Simulation summary

Calculations on Ga substituting for Al in NbRu3Al2 (P4/mmm) (1 in 8) with DFT (r2SCAN) yield a density of states within about 0.4 eV of the Fermi level of 0.408 states/eV per atom.